At the DFT (LDA) level, a (010) film of LiFePb2O6 (about 8 Å thick (on the ordered crystal's own axes), with Zr for the outermost Pb) shows a highest spin magnetic moment among all atomic sites of 2.697 μB.
According to vdW-DF-cx, neutral interstitial selenium in CsNaSe (cesium sodium selenide) (space group P4/nmm, no. 129) (24-atom supercell, referenced to the pure elements) (remark: doubtful: it includes the strain energy of another functional's geometry) has an E$_{f}$ of 0.60 eV.
According to optPBE-vdW, iron incorporated on the nickel sublattice in Mg$_{3}$NiO$_{4}$ (magnesium nickel oxide) (space group Pm$\bar{3}$m, no. 221) (site fraction 1/8) (remark: doubtful: it includes the strain energy of another functional's geometry) has a ΔE$_{sub}$ of -0.02 eV.
According to DFT-PBEsol, the (010) surface of KSr2RuO5 (space group Immm) (9.1 Å film) (remark: not the ground state; doubtful) has a specific surface energy of 0.95 J/m^2.
According to DFT-HSE06, a neutral Li interstitial in K2Li2PbO4 (space group C2/m) (27-atom cell) (remark: doubtful) has a theoretical largest gap near E$_{F}$ of 2.597 eV.
At the HSE12 level, the (010) intermetallic Au$_{8}$Ag$_{3}$Al$_{2}$ surface (space group Cmmm, no. 65) (d$_{slab}$ = 22.4 Å) shows a work function Φ of 4.27 eV.
According to N12, Bi3SbSe6 (space group P21/m) has a CBM effective mass of 0.19 m₀.
According to DFT-r2SCAN, zinc incorporated on the silver sublattice in AgCuCdGeSe$_{4}$ (space group I$\bar{4}$, no. 82) (site fraction 1/4) has a lattice parameter a of 5.892 Å, a c-axis length of 11.38 Å, an average of the 4 shortest interatomic distances from the doping site of 2.500 Å and a relative change in volume per atom of 0.059 %.
According to DFT-r2SCAN, tungsten incorporated on the hafnium sublattice (site 2 of 2) in Hf$_{3}$Ta$_{4}$C$_{7}$ (hafnium tantalum carbide) (space group P$\bar{1}$, no. 2) (site fraction 1/6) has a near-Fermi-level density of states (DOS, window half-width ≈ 0.4 eV) of 0.276 states/eV per atom.
At the DFT-r2SCAN level, the (11-20) surface of TaNbC (space group P3m1) (6.2 Å film) shows a work function Φ of 3.43 eV.
At the PET-OMat-S (machine-learned potential) level, Fe$_{2}$As$_{2}$SbP (space group C2/m, no. 12) shows a K$_{0}$ of 125 GPa.
At the DFT-r2SCAN level, zinc incorporated on the aluminum sublattice in Ta$_{5}$Al$_{3}$C (tantalum aluminum carbide) (space group P$\bar{3}$1m, no. 162) (site fraction 1/18) shows a ΔE$_{sub}$ of 0.66 eV.
At the DFT-PBEsol level, intermetallic MnNi$_{3}$Ga (space group C2/c, no. 15) shows a magnetic moment of 0.72 μB/atom.
At the PBEsol+D3(BJ) level, a neutral missing zinc atom (site 1 of 4) in CdZnSeTe (space group P1, no. 1) (32-atom supercell, referenced to the pure elements) (remark: doubtful: it includes the strain energy of another functional's geometry) shows an E$_{f}$ of 2.28 eV.
According to DFT-PBEsol, Ti substituting for Ca (next to 12 Au and 2 Ca) in Ca2Au3Bi (space group P6/mmm) (1 in 12) has a spin polarisation of the electronic states near the Fermi level of 5.29 % and a highest spin magnetic moment among all atomic sites of 0.512 μB.
According to HSE03, LaAu$_{2}$Ge$_{2}$ (lanthanum gold germanide) (space group I4/mmm, no. 139) has a near-Fermi-level density of states (DOS, window half-width ≈ 0.4 eV) of 0.239 states/eV per atom.